Simulation summary

Compound  Space group  System  Functional  Remark  Isotropic hyperfine parameter A_iso of ¹⁴N [MHz]  ¹⁴N anisotropic hyperfine constant b (A∥ = a + 2b) [MHz]
wurtzite aluminum nitride  No. 186  S substitutional on N complexed with a Zr substitutional on Al, charge 0, spin 1, about C3v symmetry, nucleus: N with 3 Al at 1.83 to 1.87 Å and 1 Zr at 2.12 Å, 2.12 Å from the atom with the most spin, mean of 3 alike  r²SCAN on HSE06 geometries  in a test radical the isotropic part was over 25% off the all-electron value  0.15  1.19